Calculations on a C atom (bonded to 2 H and 2 C; one of 2 alike) of intact adsorbed BuSH on pristine Ru(0001) (θ = 0.99 nm⁻²) with r²SCAN ΔSCF on r²SCAN+rVV10 geometries (remark: not checked against measurements; at best metastable, as a reacted form is lower) yield an initial-state part of the C 1s shift (relative to C bonded to 2 H and 2 C in gaseous BuSH, 1.52 and 1.53 Å from its heavy neighbours, after adding the adsorbate-free surface's work function) of 0.97 eV.

With r²SCAN ΔSCF on r²SCAN+rVV10 geometries, we obtain for a C atom (in C2H6N; bonded to 3 H and N; one of 2 alike) of the adsorbed product of the step SiMe3(NMe2) → SiMe3* + NMe2* on bare TiN(100) (coverage 0.86 per nm²) (remark: not checked against measurements; the product may have lower forms) an initial-state part of the C 1s shift (relative to C bonded to 3 H and N in gaseous SiMe3(NMe2), after adding the adsorbate-free surface's work function) of -0.05 eV.